DFT results

PBEsol predicts that cubic AlCo2W (#225) has a V/N of 12 Å³ per atom.
r2SCAN+D3(BJ) gives rhombohedral Cs3F3O3Te (#146) (remark: doubtful) a hole eff. mass (directional harmonic avg.) of 7.479 mₑ.